bond scission in SiH<sub>2</sub>Cl<sub>2</sub>* yielding SiH<sub>2</sub>Cl* + Cl* on Si-terminated HfSi(210) (axes chosen so that b < c < a); optB88-vdW//rev-vdW-DF2 (remark: the same calculation in rev-vdW-DF2 missed its lab check; it probably has a faster way to split); E<sub>TS</sub> − E<sub>IS</sub>, with the adsorbed reactant as initial state: 0.23 eV; transition-state energy relative to the gas-phase reactant: -1.47 eV